| Crystal | Symmetry | System | Functional | Remark | Result |
|---|---|---|---|---|---|
| Sr2SiO4 | Fddd, no. 70 | (001) surface, 6.4 Å slab | HSE06 | - | electron affinity 2.00 eV |
| Ag2SnTe3 | Fdd2, no. 43 | substitutional I impurity at the Te site (site 1 of 3), 1 out of 12 | r2SCAN | - | energy of substitution 0.27 eV |
| V2Pd9Bi | P4/mmm, no. 123 | neutral Bi antisite on the vanadium site, 24-atom host supercell | r2SCAN | - | density of states within about 0.4 eV of the Fermi energy 0.604 states/eV per atom; spin polarisation near the Fermi level 40.90 %; total spin moment m_s of the cell 5.083 Bohr magnetons; largest local spin magnetic moment μ_spin 1.914 Bohr magnetons |
| Zr8Ga4CN3 | P-3m1, no. 164 | neutral C self-interstitial, 48-atom supercell, referenced to the pure elements | r2SCAN | - | formation enthalpy 1.79 eV |
| NiCN2 | Cmcm | neutral Ni vacancy, 32-atom cell | PBEsol | - | average nearest-neighbor outward relaxation at the defect site 0.149 Å; maximum host-atom displacement 0.168 Å |
| Cu2InAlS2Se2 | C2, no. 5 | (100) surface, 5.5 Å slab | r2SCAN | - | calculated lowest direct band-gap energy E_dir 1.684 eV |
| Cd2HgSeTe2 | P3m1, no. 156 | neutral vacancy on the Hg sublattice (site 1 of 2), 36-atom supercell, referenced to the pure elements | r²SCAN+D3(BJ) | doubtful: it includes the strain energy of another functional's geometry | formation enthalpy 1.87 eV |
| MnGeO3 | C2/c | (001) surface, 5.2 Å film | PBEsol | not the ground state | electron affinity 3.96 eV |
| Ir7Rh2 | P-31m | (11-20) surface, 9.4 Å film | vdW-DF2 | doubtful: it includes the strain energy of another functional's geometry | surface formation energy 2.07 J/m^2 |
| MnAu3 | - | (100) film, ≈8 Å thick, Au → Pd substitution at the outermost Au sites | HSE12s | doubtful | work function Φ 4.43 eV |
| Sn2BiSbTe5 | Cm, no. 8 | (010) surface, 12.4 Å slab | HSE06 | - | electron affinity 3.80 eV |
| FePtPdCu | I-4m2 | neutral Cu-on-Fe antisite, 32-atom cell, from the pure elements | r²SCAN+rVV10 | - | formation enthalpy 0.43 eV |
| HfVS2Se2 | Cm, no. 8 | sheet, 2 monolayers | r²SCAN+D3(BJ) | - | density of states within about 0.2 eV of the Fermi energy 0.262 states/eV per atom; spin polarisation near the Fermi level 66.30 %; largest local spin magnetic moment μ_spin 1.350 Bohr magnetons |
| Ge4SeTe3 | Pm, no. 6 | - | r2SCAN | - | calculated largest gap near E_F 0.479 eV; calculated electronic gap between occupied and empty levels 0.479 eV |
| La2ZnAg7 | Amm2 | - | SOGGA | doubtful: the cell and its end members may not have kept one structure | mixing enthalpy with respect to Cmcm LaZn4 and Cmcm LaAg4 -3.565 meV/atom |
| VIr2Zn | P4/mmm, no. 123 | (110) surface, 5.9 Å slab | PBEsol | - | work function Φ 4.98 eV |